Simulation summary

Formula, Space group, Method, K_0 [GPa]
PReRuV, #82, r2SCAN meta-GGA, 283